Calculated properties

When Be on As's site in As2Se3 (space group C2/m) (on the 4i site with 6 Se neighbours at a mean 2.68 Å) is calculated with HSE06, the distance from the Be atom to its nearest neighbour, Se (charge +1) is 2.18 Å, the displacement of the Be atom from the lattice site (charge +1) is 0.68 Å, the distance from the Be atom to its nearest neighbour, Se (charge -1) is 2.23 Å and the displacement of the Be atom from the lattice site (charge -1) is 0.65 Å.